Q: What does DFT-PBEsol give for Al3PN2 (I-4m2, #119)?
A: The shear modulus (Hill average) is 70.90 GPa, the Young's modulus (Hill average) is 183.2 GPa, the elastic constant C11 is 271.4 GPa, the elastic constant C12 is 62.99 GPa, the elastic constant C13 is 124.5 GPa and the elastic constant C33 is 164.4 GPa.